With rev-vdW-DF2, we obtain for the reaction Ir(C2H4)2(Cp)* → Ir(C2H4)2* + (Cp)* on Ir(111) precovered with 5.6 CO per nm² (periodic surface cell of 1.61 square nanometres) (remark: this method missed its lab check on clean surfaces' barriers; the clean surface's value is doubtful; DFT didn't follow the whole path) an energy of the transition state less that on the clean surface, both relative to the gas of 0.33 eV.

With optB88-vdW//rev-vdW-DF2, we obtain for the reaction Ti(N(CH3)2)3Cp(g) + 8 Al(CH3)2Cl(g) + 9/2 H2(g) → Al3Ti(s) + AlCp(g) + 4 Al(CH3)Cl2(g) + 3 HCN(g) + 15 CH4(g) (remark: this method missed its lab check, putting depositions too far uphill) an electronic reaction energy of -1.33 eV, a reaction free energy with each gas at 1 bar (200 °C) of -6.15 eV, a reaction free energy with each gas at 1 bar (300 °C) of -7.18 eV and a reaction free energy with each gas at 1 bar (400 °C) of -8.17 eV.